Simulation summary

Neutral boron at an interstitial site (B_i) in trigonal Al5Ag (P3m1) (48 atoms per supercell) was studied in rev-vdW-DF2, where its density of states within about 0.4 eV of the Fermi level equals 0.368 states/eV per atom.